DFT results

According to r²SCAN, ordered Mg0.5Hg0.5Te (P-4m2, no. 115) has a polycrystalline transverse sound velocity of 1.540 km s⁻¹ and a Debye temperature (elastic) of 158.0 K.
According to GW (G0W0@r2SCAN), MnSnF6 (P-1) has a computed band gap Eg of 4.65 eV.
According to r²SCAN, RuScSr2O6 (Fm-3m, no. 225) (remark: not the ground state) has a net spin moment of 0.30 μ_B/atom.
According to HSE06, AuAgNa2Te2 (P-6m2, no. 187) has a volume of 27.0 A^3/atom.
According to TASK, LaBiSc2O6 (Imm2) has a me* of 0.81 m₀.
According to PBEsol, LaMnSbO6 (P312) (-3% biaxial strain in the (10-10) plane) has a highest spin moment of any atom of 2.483 μB, a strain energy of 16.44 meV/atom and a mean in-plane stress (negative in compression) of -6.762 GPa.
At the HSE06 level, ordered MgSe0.5Te0.5 (R3m, no. 160) shows a computed Eg^dir of 2.599 eV.
According to HSE06, In2AuBaGe (I4mm, no. 107) (at the lattice parameters of BaAuAl2Ge) has a computed band gap Eg of 0.00 eV.
At the r²SCAN level, ordered Mg0.4Zn0.6Te (R3m, no. 160) shows a static dielectric constant ε0 of 9.2.
At the r2SCAN50 level, Cd2ZnO3 (Cc) (at 2.5 GPa) shows a computed band gap Eg of 4.40 eV.
At the r²SCAN level, SnBa3O4 (I4/mmm, no. 139) shows an E_f of -2.18 eV atom⁻¹.
At the HSE06 level, HgCs2GeSe4 (I-42m, no. 121) (-3.6% [110] uniaxial strain) shows a computed band gap Eg of 2.52 eV.
At the HSE06 level, ZnCu4Sc (F-43m, no. 216) shows a volume of 14.0 A^3/atom.
At the PBEsol level, PtBaSi3 (I4mm, no. 107) shows a N(E) within ~0.4 eV of EF of 0.323 states/eV per atom and a highest Γ-point phonon frequency of the simulation cell of 351.8 cm-1.
According to LAK, L12 Mn3Ge (Pm-3m) (-2% biaxial strain in the (001) plane) has a net spin moment of 2.90 μ_B/atom. Measurements on unstrained Mn3Ge (D0_22, I4/mmm) find a saturation moment per atom of 0.23 μB (298 K, composition Mn3.4Ge).
At the HSE06 level, ordered Hf0.5Zr1.5CN (Cmmm, no. 65) shows a volume of 12.3 A^3/atom.
According to PBEsol, Li2ScBS4 (I-4) (on the lattice of Li2AlBS4) (remark: without LO-TO splitting) has a top zone-centre optical mode of 643 cm-1.
At the r²SCAN level, LaIrSb (P63/mmc) (on the lattice of LaNiSb) shows an average nearest-neighbor distance of 2.798 angstrom and a mean distance d_avg of the 3 nearest atoms from the Ir site of 2.539 angstrom.
At the HISS level, WAgNi4 (F-43m) shows a volume of 11.9 A^3/atom.
According to PBEsol, platinum silicide (PtSi) (P4/nmm, no. 129) (remark: without LO-TO splitting) has a top zone-centre optical mode of 392 cm-1.
According to optB88-vdW, CuNa2PS4 (I-4, no. 82) has a me* of 0.32 m₀.
According to PET-MAD-S 1.6 (machine-learned potential), In2AgAsS2 (I-4m2, no. 119) has a lowest optical phonon frequency at Γ (imaginary shown as negative) of 33.38 cm-1, an isotropic average of the lattice thermal conductivity tensor at 300 K of 1.059 W/mK, a phonon thermal conductivity perpendicular to the c-axis at 300 K of 1.379 W/mK and an isotropic average of the lattice thermal conductivity tensor at 300 K in the absence of isotopic disorder of 1.060 W/mK.
According to r²SCAN, Ti5Zn (P4/mmm) has an E_f of -0.05 eV atom⁻¹.
According to HSE06, AlGaSSe2 (Cc, no. 9) ((001) biaxial strain, ε∥ = -4.5%, ε⊥ = 0) has a computed band gap Eg of 3.19 eV.
According to r²SCAN, ZnAg2GeS4 (Pc, no. 7) has a mean distance d_avg of the 4 nearest atoms from the Ge site of 2.232 angstrom.
At the HSE12s level, YPt6B2 (P6/mmm) shows a N(E) within ~0.2 eV of EF of 0.226 states/eV per atom.
According to r²SCAN, Bi2PdSrO6 (R3, no. 146) has a unit cell dimension a of 5.916 angstrom, a unit cell dimension c of 14.80 angstrom, a density ρ of 7.862 g/cm³ and an average nearest-neighbor distance of 2.122 angstrom.
According to LDA, magnesium pyrovanadate (Mg2V2O7) (C2/m, no. 12) ((100) biaxial strain, ε∥ = -1.5%, ε⊥ = 0) has a computed band gap Eg of 2.52 eV.
According to MS0, Zr2S4Br3Cl (P1) (remark: doubtful: it includes the strain energy of another functional's geometry) has an E_f of -1.38 eV atom⁻¹.
According to rev-vdW-DF2, Ca4Sr2TeSe4S (C2, no. 5) (remark: doubtful: it includes the strain energy of another functional's geometry) has an E_f of -2.08 eV atom⁻¹.
According to PBEsol, PtSi4C4Sn (P3m1) (+0.5% biaxial strain in the (11-20) plane) has a computed band gap Eg of 0.00 eV.
At the PBEsol level, GaCdSbS (R3m, no. 160) shows a volume of 26.6 A^3/atom.